| formula | system | theory | remark | result |
|---|---|---|---|---|
| clean Ru(0001) | reaction Hf(NEtMe)4 → C12H31HfN4* + H* (by C-H scission; Hf(NEtMe)4 = tetrakis(ethylmethylamido)hafnium) at a full inhibitor layer of (dimethylamino)trimethylsilane (bound by SiMe3(NMe2) → SiC5H14N* + ½ H2; 1.9 per nm²), less one molecule per cell,, 1.57 nm² cell | r2SCAN+rVV10 | not checked against measurements; an unconfirmed saddle; the inhibitors move aside, over an unknown barrier | saddle-point energy relative to the isolated reactants -2.38 eV; E$_{TS}$ − E$_{IS}$, with the adsorbed state as initial state (IS) 0.45 eV; change in transition-state energy on inhibition, inhibited minus uninhibited, most favourable site on each surface 1.08 eV |
| Cl-terminated α-cristobalite SiO$_{2}$(101) (4.9 Cl nm⁻²) | etch step (*O)3SiCl + HF(g) → (*O)3SiF + HCl(g) (HF replacing Cl), 1.63 nm² cell | r2SCAN+rVV10 | charges from the smooth valence density | Bader charge Q$_{B}$ (reacting Si, TS) 3.20 e; Bader charge Q$_{B}$ (reacting Cl, TS) -0.63 e; Bader charge Q$_{B}$ (reacting F, TS) -0.80 e; Bader charge Q$_{B}$ (reacting H, TS) 0.64 e |
| ZrS$_{2}$ on GaSe (antiparallel heterobilayer, AbbA CbA stacking) | sites lettered from the bottom, anions in capitals, strained to a common lattice | LDA | not checked against measurements | E$_{v}$ vs. top-surface vacuum level -6.006 eV; E$_{CBM}$ − E$_{vac}$ (top side) -5.519 eV |
| InGaZnO$_{4}$ in a low-density amorphous state at 5.24 g/cm³ | Zn atom (bonded to 3 O; to 4 O without the defect; 2.76 Å from the defect) at an O vacancy (charge +2; the missing O was bonded to 1 Ga and 3 Zn; nearest metals Zn at 1.8 Å, Ga at 2.0 Å, Zn at 2.8 Å, Zn at 2.8 Å and In at 3.5 Å) | r²SCAN | not checked against measurements; a learned potential made the glass; includes a lasting rearrangement of the glass; without the cell's charged background, about 0.2 eV higher per unit of positive charge; with the core hole its sign may differ | Zn 1s binding energy shift in the initial-state approximation, relative to the Zn mean in the pristine film 0.48 eV; Zn 1s binding energy shift in the initial-state approximation, relative to the same atom without the defect 0.72 eV |
| NH$_{3}$ adlayer on the Ni/Si-terminated NiSi(111) surface | 1.16 nm² cell | rev-vdW-DF2 | - | electron work function at a surface coverage of 0.9 nm⁻² 3.96 eV; average QTAIM (Bader) charge per adsorbate at 0.9 nm⁻² 0.00 e |
| OH-terminated amorphous HfO$_{2}$ (6.7 OH nm⁻²) | reaction O-H* + HfI4 → O-HfI3* + HI at a full inhibitor layer of acetylacetone (enol) (bound by Hacac + OH* → C5H7O2* + H2O; 3.3 per nm²), less one molecule per cell,, 1.19 nm² cell | ωB97M-V//r2SCAN+rVV10 | not checked against measurements; an unconfirmed saddle; one patch of a glass that a learned potential made | saddle-point energy relative to the isolated reactants -0.52 eV; E$_{TS}$ − E$_{IS}$, with the adsorbed state as initial state (IS) 1.36 eV; change in transition-state energy on inhibition, inhibited minus uninhibited, most favourable site on each surface 1.73 eV |
| epitaxial Cu film lattice-matched in plane to bare Ta-terminated θ-TaN(0001) | - | r2SCAN+rVV10 | this method missed its lab check on wetting; the slab's magnetism may be an artefact | energy cost per film atom of growing monolayer 1 from strain-free bulk metal (negative when wetting is favoured) -0.28 eV; energy per atom to add ML 2, referenced to strain-free bulk metal 0.12 eV; energy per atom to add ML 3, referenced to strain-free bulk metal 0.37 eV; change in surface energy on adding the first monolayer, relative to the bulk metal -0.61 J m⁻²; binding energy per atom of the first monolayer relative to free atoms (positive = bound) 4.42 eV |
| the reactant complex of the gas-phase reaction Si(CH3)3(N(CH3)2) + C6H5OH → Si(CH3)3(OC6H5) + HN(CH3)2 | singlet; second reactant: a molecular model of a phenolic hydroxyl; surface modeled: an oxidised carbon mask, or a resist | ωB97X-D3(BJ) | - | r(Si–N) of the scissile bond 1.77 Å; MBO(Si–N) for the bond broken during the reaction 0.94; r(H–O) of the scissile bond 0.99 Å; MBO(H–O) for the bond broken during the reaction 0.91; r(Si–O) for the bond made in the reaction 3.52 Å; Si–O Mayer BO (bond made in the reaction) 0.03 |
| non-crystalline In–Ga–Zn oxide with [In]:[Ga]:[Zn] = 3:2:1 | In atom (bonded to 5 O; 3.45 Å from the defect) at an O vacancy holding one H (charge -1; as H on metal; the missing O was bonded to 2 In and 2 Ga; nearest metals Ga at 2.0 Å, In at 2.1 Å, In at 2.2 Å, Ga at 2.2 Å and In at 3.5 Å) | r²SCAN | such values missed their lab check, which had only other elements; a learned potential made the glass; metals trap two of the electrons, and in HSE06 such forms are almost never as stable as charge +1 | C_Q (e²qQ/h) of ¹¹⁵In -92 MHz; quadrupolar asymmetry parameter η$_{Q}$ 0.75 |
| sinoite (disilicon dinitride oxide) | interstitial Mo atom | DD-RSH-CAM | a lower state may be missing; this method missed its lab check on levels | zero-phonon line energy E$_{ZPL}$ for capture of an electron by the defect with charge +2 4.59 eV; reorganization energy for electron capture by the q = +2 defect 1.58 eV; ⟨ħω⟩ (e⁻ capture, initial q = +2) 65 meV; classical ΔE$_{b}$ for nonradiative electron capture at charge +2 1.42 eV; PL band maximum ħω_max for radiative capture of a CBM electron in charge state +2 3.00 eV; emission FWHM at 300 K for electron capture in charge state +2 0.82 eV |
| 4H-silicon carbide | F dopant on a C site, 4H polytype, charge 0, Cs symmetry, local vibrational mode: the only one, mainly a stretch of Si-F, in a phonon gap | r²SCAN | - | proportion of the vibrational mode's kinetic energy localised on the fluorine of the defect 0.38; fraction of the mode's kinetic energy on a Si atom 1.65 Å from the defect's F atom 0.36; mode KE fraction on one nearby C 0.06; angle of the mode eigenvector to the crystallographic c axis at the defect's fluorine atom 13 ° |
| bare anatase TiO$_{2}$(101) surface | etch step CF4(g) → CF3 (on 1 O) + F (on 1 Ti) (CF4 breaking its C-F bond), 1.16 nm² cell | transition-state theory on RPBE//r2SCAN+rVV10 | not checked against measurements | log10 of the gas-surface reaction rate per open site in s⁻¹ at 1 Torr and 25 °C, gas phase as the initial state -44.1; log10 of the gas-surface reaction rate per open site in s⁻¹ at 1 Torr and 250 °C, gas phase as the initial state -24.1; log10 of the gas-surface reaction rate per open site in s⁻¹ at 1 Torr and 600 °C, gas phase as the initial state -13.3 |